DFT results

## MnCo<sub>2</sub>Al (space group Pm-3m)
PET-OMat-S (machine-learned potential) results
G<sub>VRH</sub>: 94.23 GPa
isotropic Young's modulus in the Voigt–Reuss–Hill (VRH) scheme: 241.8 GPa
largest normal-mode wavenumber at the simulation cell's Brillouin-zone center: 377.2 1/cm
energy relative to the ordered Fm-3m structure: 36.50 meV/atom
Voigt-Reuss-Hill Poisson ratio ν<sub>VRH</sub>: 0.283
speed of sound (longitudinal, polycrystalline): 6.589 km/s